Within r2SCAN+rVV10, a short-circuited W(110)/Hf0.5Zr0.5O2(001)/W(110) capacitor with a polar Pca2_1 film (8 cation planes thick, ordered alloy, at -2% biaxial strain, bcc W strained to fit the film, abrupt single-domain model, polarization counted from cubic fluorite, at the interface that the polarization points away from) (remark: not checked against measurements) is found to have an areal density of contacts from the film's O to the electrode's W of 19.7 per nm², a shortest length of contacts from the film's O to the electrode's W of 2.06 Å, a mean length of contacts from the film's O to the electrode's W of 2.17 Å, an areal density of contacts from the film's Zr to the electrode's W of 14.5 per nm², a shortest length of contacts from the film's Zr to the electrode's W of 2.95 Å and a mean length of contacts from the film's Zr to the electrode's W of 3.43 Å.